Calculated properties

formula; space group; case; method; remark; ⁸⁷Sr A-tensor principal component with the smallest absolute value [MHz]; ⁸⁷Sr A-tensor principal component (second largest in magnitude) [MHz]; ⁸⁷Sr principal hyperfine coupling constant of largest magnitude [MHz]
tetragonal SrTiO3; I4/mcm; Al on Ti's site next to a vacancy of O, charge +2, spin 1/2, on the O site with 4 Sr and 2 Ti at a mean 2.49 Å, about C1 symmetry, nucleus: Sr with 11 O at 2.64 to 2.80 Å, 2.67 Å from the atom with the most spin; HSE06 hybrid DFT; "some of the distortion may be the host's own; the isotropic part lacks core polarization"; 5.32; 5.93; 6.92